DFT results

We ran MACE-MPA-0 (machine-learned potential) on Hf5Zn3 (space group P4/mmm) and found that its bulk elastic modulus is 113 GPa.
When TiPdSi (space group No. 129) is calculated with r²SCAN, the reflectance R at λ = 589 nm is 55.01 %, the refractive index at 589 nm is 2.562, the k at 589 nm is 3.177, the refractive index at 193 nm is 1.632 and the k at 193 nm is 2.079.
When ordered Mg0.5Cd0.5SiAs2 (space group No. 82) is calculated with MACE-MPA-0 (machine-learned potential), the lowest zone-centre optic mode frequency (negative when imaginary) is 56.28 cm^-1.
We ran GGA-PBEsol on manganese aluminum (space group No. 123) (uniaxial strain ε = -1.5% along [001]) and found that its cell parameter a is 2.741 angstrom, its c-axis lattice parameter is 3.386 angstrom, its mass density is 5.349 g cm⁻³, its mean nearest-neighbour distance is 2.573 angstrom, its d_min(Mn–first shell) is 2.573 angstrom and its maximum distance from Mn to its first-shell neighbors is 2.741 angstrom. Experimentally, unstrained MnAl (τ (L1_0), P4/mmm) has a density of 5.2 g/cm³. Experimentally, unstrained MnAl (τ, tetragonally distorted CsCl type, P4/mmm) has a = 2.77, c = 3.54 Å.
We ran GGA-PBEsol on Co2PdCu2 (space group No. 12) (↑↑↓) and found that its magnetization M is 0.25 μB per atom.
When Sc3VCo4 (space group P4/mmm) is calculated with SevenNet-0 (machine-learned potential), the elastic stiffness coefficient c44 is 47.43 GPa, the polycrystalline Poisson's ratio ν (Hill average) is 0.374, the longitudinal sound velocity v_l (polycrystalline) is 6.084 km/s, the isotropic aggregate V_S is 2.732 km/s and the elastic Debye temperature θ_D is 377.8 K.
We ran r2SCAN+rVV10 on OsPt4Ni3 (space group No. 139) and found that its magnetization M is 0.49 μB per atom.
When K2NiF4-type calcium orthogermanate (space group No. 139) (under biaxial strain of +1.5% in the (100) plane, other dimensions fixed) is calculated with rigid-ion Morse (force field), the strain energy per atom is 5.995 meV/atom and the average in-plane stress (tensile positive) is 5.228 GPa.
When Rh3NiAl4 (space group No. 123) is calculated with PBEsol+DMFT, the highest long-lived on-site d-electron moment in the paramagnetic (PM) phase is 0.080 μ_B, the maximum equal-time d-shell moment is 1.117 μ_B and the ratio of the quasiparticle effective mass to the band mass is 1.141.
We ran HSE06+D3(BJ) on C32H34N2O2Se2 (space group No. 2) and found that its calculated smallest valence-to-conduction band gap at the same k-point is 1.490 eV and its orientationally averaged effective hole mass (harmonic average) is 4.614 m_e.
We ran vdW-DF2 on Rh2CoBi (space group No. 139) and found that its M_orb for the most magnetic atomic species is 0.133 μ_B.
We ran vdW-DF3-opt2 on ordered Pb2HgSe2.5Te0.5 (space group No. 164) and found that its calculated band gap E_g is 0.00 eV.
We ran PET-OMat-S (machine-learned potential) on TaMoIrRh (space group No. 47) (constrained to the WMoIrRh lattice) and found that its G_H is 122.8 GPa, its polycrystalline Young's modulus (Hill) is 325.4 GPa, its polycrystalline Poisson's ratio ν (Hill average) is 0.324, its longitudinal sound velocity v_l (polycrystalline) is 5.456 km/s, its isotropic aggregate V_S is 2.781 km/s and its elastic Debye temperature θ_D is 376.6 K.
We ran LAK on BeCd5Te6 (space group No. 156) (constrained to the BeZn5Te6 lattice) and found that its calculated smallest valence-to-conduction band gap at the same k-point is 1.964 eV.
When Ga3Al3Sb2PAs3 (space group Cm) (+3% uniaxial strain along [100], other dimensions held) is calculated with evGW0@PBEsol, the calculated band gap E_g is 1.35 eV.
We ran HSE on MgAgAlTe3 (space group No. 8) and found that its mass density is 4.713 g cm⁻³, its mean nearest-neighbour distance is 2.667 angstrom, its cell parameter a is 14.85 angstrom, its lattice parameter b is 4.424 angstrom, its c-axis lattice parameter is 6.449 angstrom and its conventional unit cell angle β is 115.7 deg.